First-principles data

1. Be3Zn2O5 [R3m, no. 160]: r2SCAN meta-GGA formation energy -2.28 eV/atom
2. Hf3ZrPd2 [P4mm, no. 99]: PET-OMat-S (machine-learned potential) formation energy -0.52 eV/atom
3. Sc6NiRu2Ir3 [C2/m]: r2SCAN meta-GGA formation energy -0.90 eV/atom
4. TiNbSn2As2 [P4mm, no. 99]: r2SCAN meta-GGA formation energy -0.22 eV/atom
5. SrYCuSe3 [Cmcm, no. 63]: vdW-DF-cx (remark: doubtful: it includes the strain energy of another functional's geometry) formation energy -1.69 eV/atom
6. MoPt2 [I4/mmm]: RPA@r2SCAN formation energy -0.26 eV/atom
7. Ca2SiO4 [Fddd, no. 70]: HSE06 hybrid DFT formation energy -3.15 eV/atom [observed: Ca2SiO4 (β, P21/c): formation enthalpy -551.5 kcal/mol (298 K)]
8. Ga5Sb2As3 [Cm, no. 8]: r2SCAN meta-GGA formation energy -0.34 eV/atom
9. MgTiO3 [C2/m]: AM05 (remark: doubtful: it includes the strain energy of another functional's geometry) formation energy -3.03 eV/atom [observed: MgTiO3 (geikielite, rhombohedral, R-3): formation enthalpy -1573 kJ/mol (298 K)]
10. Zn2Si [Fm-3m, no. 225]: WC formation energy 0.17 eV/atom
11. V5Pb [Cmmm, no. 65]: PET-OMat-S (machine-learned potential) formation energy 0.17 eV/atom
12. In4GaN5 [I-4, no. 82]: DFT (PBEsol) (remark: doubtful: two programs disagree under PBEsol) formation energy -0.09 eV/atom
13. NaScPoTe [R-3m, no. 166]: r2SCAN meta-GGA (remark: doubtful: it includes the strain energy of another functional's geometry) formation energy -1.28 eV/atom
14. Hf8AlPb3 [P422, no. 89]: DFT (PBEsol) formation energy -0.10 eV/atom
15. Mg3Pt2ZnSi2 [P3m1, no. 156]: MS-PBEl formation energy -0.56 eV/atom
16. LiKAl2S4 [I-4, no. 82]: DFT (PBEsol) formation energy -1.23 eV/atom
17. Ga3AlBSb5 [Imm2]: rev-vdW-DF2 formation energy 0.06 eV/atom
18. ScPt3Al2 [P4/mmm, no. 123]: OFR2 formation energy -1.07 eV/atom
19. MoTaC2 [P3m1, no. 156]: r2SCAN+SOC formation energy -0.11 eV/atom
20. Ag4Al [I4/m]: PET-OMAD-S (machine-learned potential) formation energy -0.06 eV/atom
21. Mo2RhCu [Pmmm, no. 47]: r2SCAN meta-GGA formation energy 0.03 eV/atom
22. Ba3Ti2S6 [I4/mmm, no. 139]: r2SCAN meta-GGA formation energy -2.06 eV/atom
23. TiO [P-6m2, no. 187]: RPA@r2SCAN formation energy -2.64 eV/atom [observed: TiO (phase not stated): formation enthalpy -542.7 kJ/mol (298.15 K)]
24. Sr2MgAlIn2 [Cm, no. 8]: HSE06 hybrid DFT formation energy -0.38 eV/atom